First-principles data

Al$_{5}$GaAs$_{3}$I$_{3}$ (Cm, no. 8)
functional: LDA
remark: doubtful: it includes the strain energy of another functional's geometry
energy of mixing ΔE$_{mix}$ (reference states: Ga$_{2}$AsI and Al$_{2}$AsI, both in space group Cm): -5.493 meV atom⁻¹

Al$_{4}$Ga$_{2}$As$_{3}$I$_{3}$ (Cm, no. 8)
functional: PBEsol+D3(BJ)
remark: doubtful: it includes the strain energy of another functional's geometry
energy of mixing ΔE$_{mix}$ (reference states: Ga$_{2}$AsI and Al$_{2}$AsI, both in space group Cm): 8.178 meV atom⁻¹